Calculations on AtIBr2 (Cmc2_1) (at a pressure of 2 GPa) with rVV10 yield a calculated smallest direct gap of 0.668 eV.